First-principles data

| crystal | space group | system | theory | remark | result |
|---|---|---|---|---|---|
| anatase TiO<sub>2</sub> | - | Sn substituting for Ti (SnTi), charge +1, spin 1/2, about C2v symmetry, nucleus: Ti with 6 O at 1.81 to 2.13 Å, 2.13 Å from the atom with the most spin, mean of 2 alike | r2SCAN on HSE06 geometries | in a test radical the isotropic part was over 25% off the all-electron value | A<sub>iso</sub>(⁴⁷Ti) 4.05 MHz; axial component of the ⁴⁷Ti hyperfine tensor, (A∥ − a<sub>iso</sub>)/2 -0.18 MHz |
| tetragonal TiSrO<sub>3</sub> | I4/mcm | Ti vacancy (VTi), charge -3, spin 1/2, about C1 symmetry, nucleus: Ti with 6 O at 1.85 to 2.07 Å, 3.94 Å from the atom with the most spin | PBEsol on HSE06 geometries | this charge is never the stable one; some of the distortion may be the host's own | A<sub>iso</sub>(⁴⁷Ti) 1.37 MHz; axial component of the ⁴⁷Ti hyperfine tensor, (A∥ − a<sub>iso</sub>)/2 -0.41 MHz; ⁴⁷Ti QCC -7.85 MHz; local spin population from Voronoi analysis -0.007 electrons |
| β-Si<sub>3</sub>N<sub>4</sub> | - | vacancy–Ti complex (VN–TiSi), charge -2, spin 1/2, on the N site with 3 Si at a mean 1.74 Å, about Cs symmetry, nucleus: Ti with 3 N at 2.00 to 2.02 Å, part of the defect and with the most spin | DD-PBE0 on HSE06 geometries | transition-metal guests' couplings missed their lab check; much of the isotropic part may be the PAW potential's error; the orbital term is left out, and may be large | A<sub>iso</sub>(⁴⁷Ti) 27.4 MHz |
| ordered Hf<sub>0.5</sub>Zr<sub>0.5</sub>O<sub>2</sub> | Pc | Ti substituting for Hf (TiHf), polar orthorhombic phase, Hf and Zr in alternate (001) planes, charge +1, spin 1/2, about C1 symmetry, nucleus: Ti with 7 O at 1.89 to 2.30 Å, part of the defect, 2.14 Å from the atom with the most spin | r2SCAN on HSE06 geometries | transition-metal guests' couplings missed their lab check; a lower, rearranged state exists; much of the isotropic part may be the PAW potential's error; the orbital term is left out, and may be large; in a test radical the isotropic part was over 25% off the all-electron value | A<sub>iso</sub>(⁴⁷Ti) 5.38 MHz |
| monoclinic HfO<sub>2</sub> | - | vacancy–Ti complex (VO–TiHf), charge 0, spin 1, on the O site with 3 Hf at a mean 2.08 Å, about C1 symmetry, nucleus: Ti with 6 O at 2.04 to 2.26 Å, part of the defect and with the most spin | DD-PBE0 on HSE06 geometries | transition-metal guests' couplings missed their lab check; much of the isotropic part may be the PAW potential's error; the orbital term is left out, and may be large | A<sub>iso</sub>(⁴⁷Ti) 11.1 MHz |
| wurtzite GaN | P6<sub>3</sub>mc | Ti substituting for Ga (TiGa), charge 0, spin 1/2, about Cs symmetry, nucleus: Ti with 4 N at 1.99 to 2.04 Å, part of the defect and with the most spin | HSE | transition-metal guests' couplings missed their lab check; much of the isotropic part may be the PAW potential's error; the orbital term is left out, and may be large | A<sub>iso</sub>(⁴⁷Ti) 36.0 MHz |